Formula & Case & Functional & d(Bi–S) [Å] \\
\hline
gaseous BiS⁻ & triplet, anion of: bismuth monosulfide & ωB97X-D3(BJ) & 2.364 \\